bare TiN(100), full inhibitor layer of diethyl disulfide (bound by Et2S2 → 2 C2H5S*), 1.78 nm² cell, 2.8 molecules per nm² by r²SCAN+rVV10 (remark: this method missed its lab check on layers' densities and losses; its electronic state is in doubt) → mean reaction energy per molecule -2.77 eV, reaction energy of putting back the most weakly held molecule -2.45 eV